Computed values

[DFT (r2SCAN)] Ba4Rh3ZrO12 [R-3m]: largest magnetic moment from the spin density integrated over an atomic sphere = 0.41 μB
[DFT (r2SCAN)] La2FeRh3As4 [P-4m2]: largest magnetic moment from the spin density integrated over an atomic sphere = 2.87 μB
[DFT (r2SCAN)] CeHg3 [P6_3/mmc]: largest magnetic moment from the spin density integrated over an atomic sphere = 1.07 μB
[DFT (r2SCAN)] MnIr3 [Pmm2]: largest magnetic moment from the spin density integrated over an atomic sphere = 3.58 μB
[r2SCAN+U] Cs3PuNb2O8 [P-3m1]: largest magnetic moment from the spin density integrated over an atomic sphere = 4.42 μB
[r2SCAN+rVV10] LiBa2NpS6 [C2/m]: largest magnetic moment from the spin density integrated over an atomic sphere = 1.59 μB
[DFT (r2SCAN)] CoRh2Al4 [P4/mmm]: largest magnetic moment from the spin density integrated over an atomic sphere = 1.02 μB
[r2SCAN+rVV10] MgCdMnTe3 [P3m1]: largest magnetic moment from the spin density integrated over an atomic sphere = 4.39 μB
[DFT (r2SCAN)] MnIr6Zn [P4/mmm]: largest magnetic moment from the spin density integrated over an atomic sphere = 3.22 μB
[DFT (r2SCAN)] Ti3SnH [Pm-3m]: largest magnetic moment from the spin density integrated over an atomic sphere = 0.26 μB
[r2SCAN+U] V4O5F7 [P1]: largest magnetic moment from the spin density integrated over an atomic sphere = 0.75 μB
[r2SCAN+rVV10] Fe2Se [Cmcm]: largest magnetic moment from the spin density integrated over an atomic sphere = 3.16 μB
[r2SCAN+U] RbNpNbO6 [Imma]: largest magnetic moment from the spin density integrated over an atomic sphere = 1.05 μB, min E(other magnetic orders) − min E(altermagnetic orders) = -1.4 meV per magnetic atom
[r2SCAN+U+rVV10] Ti2I3Cl [Pmn2_1]: largest magnetic moment from the spin density integrated over an atomic sphere = 1.59 μB, min E(other magnetic orders) − min E(altermagnetic orders) = -26 meV per magnetic atom
[DFT (r2SCAN)] CaFeIrP2 [I-4m2]: largest magnetic moment from the spin density integrated over an atomic sphere = 2.12 μB
[r2SCAN+U] Ba2Eu2Cu2Ti2O11 [P4/mmm]: largest magnetic moment from the spin density integrated over an atomic sphere = 6.20 μB